DFT (PBEsol) predicts that TaHfMoP3 in R3 has a cell volume per atom of 15.6 Å³ per atom.
DFT-LDA gives NaSc2BiO6 in R3, rhombohedral a heat of formation of -2.54 eV per atom.
HSE12 gives CdGaAlSSe3 in P1, triclinic (-1% (001) biaxial strain) a calculated band-gap energy of 3.33 eV.
r2SCAN+rVV10 predicts that SrNi2In2 in I4/mmm has a mean density of states in a window of roughly ±0.2 eV centred on EF of 0.665 states/eV per atom.
LAK predicts that MgRuGa in Pmmm, orthorhombic has a mean density of states in a window of roughly ±0.2 eV centred on EF of 0.603 states/eV per atom and a ⟨vF⟩ of 4.467 10⁵ m/s.
LDA+SOC gives MnAg2AuS4 in I-42m (-0.5% biaxial strain in the (001) plane) a magnetic moment of 0.25 μB per atom.
DFT-LDA gives Ag3Si in C2/m, monoclinic a mean density of states in a window of roughly ±0.4 eV centred on EF of 0.329 states/eV per atom.
rev-vdW-DF2 predicts that Ba2Ag5BiSe6 in C2/m, monoclinic has a calculated band-gap energy of 0.87 eV.
HSEsol predicts that Ti2In in Cmcm, orthorhombic (-1.5% (001) biaxial strain) has a cell volume per atom of 17.3 Å³ per atom.
MACE-MPA-0 (machine-learned potential) gives Y2SiTe in I41/amd, tetragonal a VRH shear modulus G of 38.02 GPa, a VRH-averaged elastic modulus E of 93.59 GPa, an elastic modulus C11 of 141.1 GPa, an elastic modulus C12 of 14.37 GPa, an elastic modulus C13 of 17.15 GPa and an elastic modulus C33 of 141.9 GPa.
PET-OMat-S (machine-learned potential) gives YNiP2 in I-4m2, tetragonal a heat of formation of -1.06 eV per atom.
DFT-LDA gives CuNiSn4 in R-3m, rhombohedral a cell volume per atom of 20.1 Å³ per atom.